First-principles data

BeCd2HgTe4 (I-42m) | GAM | elastic stiffness constant C33 46.69 GPa | elastic stiffness constant C44 21.01 GPa | highest zone-center phonon frequency of the computed cell 388.8 cm-1 | enthalpy of mixing ΔH_mix from the I4̄2m end members BeCd₃Te₄ and BeHg₃Te₄ -0.514 meV per atom | Poisson's ratio (Voigt–Reuss–Hill average) 0.289 | speed of sound (longitudinal, polycrystalline) 3.060 km/s